DFT results

| crystal | space group | system | functional | remark | heat of formation [eV/atom] |
|---|---|---|---|---|---|
| Mg2CuZnO4 | P4mm | - | MACE-MPA-0 (machine-learned potential) | - | -1.9 |
| orthorhombic SbGaAsN | #24 | - | PET-OMat-S (machine-learned potential) | - | 0.1 |
| orthorhombic Zn$_2$CdTe$_3$ | #21 | - | DFT (PBEsol) | - | -0.3 |
| triclinic GeSSe | #1 | - | PBE+D3(BJ) | doubtful: it includes the strain energy of another functional's geometry | -0.3 |
| double perovskite Ba2ScNbO6 | Fm-3m | - | revPBE | doubtful: it includes the strain energy of another functional's geometry | -2.9 |
| orthorhombic MgHg$_2$SeTe$_2$ | #44 | - | DFT (PBEsol) | - | -0.4 |
| orthorhombic Zn$_2$NiMnTe$_4$ | #25 | - | DFT (PBEsol) | doubtful: it includes the strain energy of another functional's geometry | -0.1 |
| trigonal MgHgSe$_2$ | #156 | P3m1 order with 25% unlike pairs | r2SCAN meta-GGA | - | -0.8 |
| huntite-type Sc$_3$LaB$_4$O$_{12}$ | - | - | DFT (PBE) | doubtful: it includes the strain energy of another functional's geometry | -3.1 |
| orthorhombic Al$_2$CuNi | #65 | - | DFT-LDA | - | -0.4 |
| rhombohedral Ca$_2$OTe | #166 | - | DFT (PBE) | - | -2.0 |
| hexagonal MoVTe$_4$ | #187 | - | DFT (PBEsol) | doubtful: it includes the strain energy of another functional's geometry | -0.3 |